Sr2Ca2BiSbO (I4mm) by r2SCAN + spin-orbit coupling (remark: The undoped crystal's own electrons and holes change the coefficient by 10 μV/K or more up to 10¹⁸ per cm³ at 900 K, and the second set's often at heavier doping and lower temperature too. Those values hang on the gap, and on giving electrons and holes the same relaxation time. r2SCAN usually makes a gap too narrow. HSE06 gives these bands a gap of 0.90 eV) -> ni at 600 K 1.6e+16 cm⁻³, ni at 900 K 3.4e+17 cm⁻³
SrCuSeF (P4/nmm) by r2SCAN + spin-orbit coupling -> ni at 900 K 1.8e+15 cm⁻³
CdGaPS (R3m) by r2SCAN + spin-orbit coupling -> ni at 900 K 7.4e+14 cm⁻³
MgCdSn2P4 (I-4) by r2SCAN + spin-orbit coupling -> ni at 900 K 6.7e+15 cm⁻³
α-SnS by HSE06 + spin-orbit coupling -> ni at 600 K 3.2e+16 cm⁻³, ni at 900 K 5.4e+17 cm⁻³
BaNiC2 (Amm2) by HSE06 + spin-orbit coupling -> ni at 600 K 8.8e+16 cm⁻³, ni at 900 K 2.2e+18 cm⁻³
AgHg2InS4 (I-42m) by r2SCAN + spin-orbit coupling (remark: The undoped crystal's own electrons and holes change the coefficient by 10 μV/K or more up to 10¹⁹ per cm³ at 600 K and up to 10²⁰ at 900 K, and the second set's often at heavier doping and lower temperature too. Those values, of which some even have their sign reversed, hang on the gap, and on giving electrons and holes the same relaxation time. r2SCAN usually makes a gap too narrow. HSE06 gives these bands a gap of 0.90 eV) -> ni at room temperature 2.4e+16 cm⁻³, ni at 600 K 9.6e+17 cm⁻³, ni at 900 K 4.6e+18 cm⁻³
CsMo3Se3 (P6_3/m) by HSE06 + spin-orbit coupling -> ni at room temperature 3.4e+19 cm⁻³, ni at 600 K 5.3e+19 cm⁻³, ni at 900 K 7.5e+19 cm⁻³